Compound  Space group  Case  Theory  Remark  Vacuum work function [eV]
rhombohedral AuCoO<sub>2</sub>(11-20) slab  R-3m  7.2 Å film  DFT (PBEsol)  doubtful  4.83
tetragonal Ti<sub>4</sub>CoAg(110) slab  P4/mmm  8.3 Å film  r2SCAN+rVV10  -  3.94
tetragonal Ca<sub>5</sub>RhPd<sub>4</sub>(110) slab  P4/mmm  9.9 Å film  r2SCAN meta-GGA  -  3.06
Ti<sub>2</sub>MoGe<sub>2</sub>Si<sub>4</sub>  -  (001) film, about 13 Å thick (on the ordered crystal's own axes)  HSE06 hybrid DFT  -  3.70
tetragonal Sc<sub>8</sub>InS<sub>4</sub>(101) slab  I4/m  10.3 Å film  r2SCAN meta-GGA  -  3.26
PdNi2  P-3m1  (10-10) surface, 9.0 Å film  r2SCAN meta-GGA  -  4.65
SiSn  I213  (001) surface, 14.3 Å film, hydrogen-capped  HSE06 hybrid DFT  -  4.36
trigonal MgPd<sub>3</sub>Cu<sub>2</sub>(10-10) slab  P-3m1  14.7 Å film  HSE06 hybrid DFT  -  4.43
hexagonal TiPdGe(11-20) slab  P6<sub>3</sub>mc  8.4 Å film  DFT (PBEsol)  -  4.47
MgRhPdZn  F-43m  (110) surface, 8.6 Å film  vdW-DF-C09  doubtful  4.23
trigonal NiTeS  P3m1  sheet, 4 layers  HSE06+D3(BJ)  doubtful  4.42
ScCo4Sn2Ge4  I-42m  (001) surface, 12.4 Å film  HSE06 hybrid DFT  -  4.75
tetragonal W<sub>2</sub>Mo(001) slab  I4/mmm  9.4 Å film  DFT (PBEsol)  -  4.27
Pd2ZnIn2  -  (100) film, about 10 Å thick (on the ordered crystal's own axes), with Tl for the outermost In  r2SCAN-L  -  4.21
YNi2Al2  I4/mmm  (100) surface, 6.0 Å film  DFT-LDA  -  4.03
Pt3CuAl2  P4/mmm  (110) surface, 8.0 Å film  HSE06 hybrid DFT  -  4.95
rocksalt GaTe(001) slab  -  14.5 Å film  HSE06 hybrid DFT  doubtful  4.75
Y2Ga2Se  R-3m  (11-20) surface, 8.2 Å film  HSE06 hybrid DFT  -  3.69
orthorhombic Zr<sub>5</sub>C<sub>4</sub>N(010) slab  Immm  9.3 Å film  r2SCAN meta-GGA  -  3.42
monoclinic Sc<sub>2</sub>NiCu<sub>6</sub>(100) slab  C2/m  10.9 Å film  r2SCAN+rVV10  -  4.47
hexagonal Co<sub>3</sub>Ag(11-20) slab  P-6m2  6.4 Å film  DFT (PBEsol)  -  4.49
rhombohedral BaSrRhGe(11-20) slab  R3m  4.3 Å film  HSE06 hybrid DFT  -  2.52
CaPd2Sn  P63/mmc  (10-10) surface, 7.9 Å film  r2SCAN+D3(BJ)-ATM  -  3.46
tetragonal YPt<sub>2</sub>GaGe(100) slab  P4/nmm  8.3 Å film  HSE06 hybrid DFT  -  4.21